Formula & System & Functional & Remark & Result \\
\hline
Zr(NMe2)4 adsorbed on hydroxylated α-Al2O3(0001), with 15.3 bridging OH per nm² & coverage 0.73 × 10¹⁴ cm⁻², molecular state & rev-vdW-DF2//r²SCAN+rVV10 & not checked against measurements & ΔE$_{ads}$ (negative means binding) -1.29 eV \\
gas-phase dissociative ionization e⁻ + RhCp(PMe3) → RhCp + PMe3⁺ + 2 e⁻ & - & B2GP-PLYP-D3(BJ)//ωB97X-D3(BJ) & not checked against measurements; a ground state's spin is unsure & thermodynamic threshold energy at 0 K 9.82 eV \\
bare silicon (001) surface with a 2×1 reconstruction & band of the antisymmetric Ge-H stretch of GeH3 bonded to Ge (2 modes per cell) at the reacting site after the step GeH4(g) → GeH3* + H* (at neighbouring atoms of two dimers in one row (bare Ge and bare Ge)), cell area 2.4 nm² & rev-vdW-DF2 & the product may have lower forms & avg. bond length (stretching bonds) 1.540 angstrom \\
Cu(100) with a quarter monolayer of O & - & PBEsol & the added element's arrangement is assumed & work function Φ 5.13 eV \\
a-InGaZnO$_{4}$ at a low density of 5.24 g/cm³ & In atom (bonded to 5 O; 3.40 Å from the defect) at an O vacancy holding one H (charge +1; as H on metal; the missing O was bonded to 2 In and 1 Ga; nearest metals Ga at 1.8 Å, In at 2.3 Å, In at 2.4 Å, Ga at 3.3 Å and In at 3.4 Å) & HSE06 on r²SCAN geometries & such values missed their lab check, which had only other elements; a learned potential made the glass; the sign means little, as η is near 1 & quadrupole coupling constant C_Q of ¹¹⁵In -163 MHz \\
slab model of the orthorhombic Pca21 HfO$_{2}$ (101) surface (free-standing, 8 cation layers) & P$_{s}$ along c, 2 × (F⁻ adsorbed on the + face, F replacing O on the − face) per cell of area 36 Å² & r²SCAN+rVV10 & not checked against measurements; includes the effect of the field from its faces' net charge; it may have no barrier to the lower form; only metastable & excess stress per surface in the direction of the 5.01 Å cell edge (positive values tensile) 0.08 N/m; excess stress per surface transverse to the 5.01 Å cell edge (positive values tensile) 3.34 N/m; magnitude of the excess shear stress per face along the 5.01 Å cell edge 2.00 N/m \\
InGaZnO4 (R3m) with Ti on 25% of the In sites (3.1×10²¹ cm⁻³) & crystal with Ga and Zn in separate layers, periodic array of neutral dopants, at the undoped r2SCAN lattice, no spin-orbit coupling & LAK on r²SCAN geometries & the same calculation in HSE06 missed its lab check; dopant states pin the Fermi level, so the carrier count is an estimate & optical effective mass along the c axis (undoped host, rigid bands, same electron concentration) 0.341 m_0; free-carrier optical mass for light polarized perpendicular to c (rigid-band host, equal electron concentration) 0.339 m_0 \\
amorphous Si$_{3}$N$_{4}$ with 4.3 NH$_{2}$ and 4.3 NH per 100 Å² of surface & reaction [C2F3O2]* + Mo(CO)6 → [C2F3O2]Mo(CO)5* + CO at a full inhibitor layer of CF3COOH (bound by CF3COOH + NH2* → C2O2F3* + NH3; 3.4 per nm²), 1.16 nm² supercell & optB88-vdW//r²SCAN+rVV10 & not checked against measurements; its edge-sharing tetrahedra may be unusually reactive; one patch of a glass that a learned potential made; the slab has a lower form & TS energy relative to separated reactants 0.62 eV; E$_{TS}$ − E$_{IS}$, with the adsorbed state as initial state (IS) 1.41 eV; energy of the adsorbed products relative to the separated reactants 0.43 eV; ΔE$_{rxn}$ (separated reactants → separated products) 0.44 eV \\
an isolated pair of neutral Al and Hg atoms & lowest electronic state found, classical scattering by the repulsive part of the potential, by centre-of-mass energy & scalar-relativistic MP2 & not checked against measurements & momentum-transfer cross section at 100 eV 4.11 Å²; momentum-transfer cross section at 300 eV 2.53 Å² \\
solution-phase equilibrium [Cu(H$_{3}$SiO$_{4}$)(H$_{2}$O)$_{5}$]⁺ ⇄ [Cu(H$_{3}$SiO$_{4}$)(OH)(H$_{2}$O)$_{3}$] + H⁺ + H$_{2}$O (solvent: water) & ligand, in any protonation state: silicate & r²SCAN-D4/SMD//B3LYP-D4 with 12 explicit outer waters & the same calculation in ωB97M-V/SMD missed its lab check; the method's mean absolute error on like measurements is 2.6 log units & acid dissociation constant (pKa) at 25 °C 4.6 \\
bixbyite indium(III) oxide & N in an interstitial position, charge +3, C2 symmetry, local vibrational mode: the 2nd highest of 3, an asymmetric O-N-O stretch & r2SCAN & its lab check passed, but had no case like this & Δω$_{harm}$ (¹⁴N → ¹⁵N at the defect N) -25.4 cm⁻¹ \\
amorphous SiO$_{2}$ with 4.1 OH per 100 Å² of surface & reaction O-H* + MoCl5 → O-MoCl4* + HCl at a full inhibitor layer of pivalic acid (bound by tBuCOOH + OH* → C5H9O2* + H2O; 2.8 per nm²), 1.45 nm² periodic slab, gas held at 10 Pa & transition-state theory on optB88-vdW//r²SCAN+rVV10 & not checked against measurements; one patch of a glass that a learned potential made; the slab has a lower form; with estimated vibrations & log10 of the surface reaction rate constant relative to the adsorbed state, k in s⁻¹, T = 400 °C -0.9 \\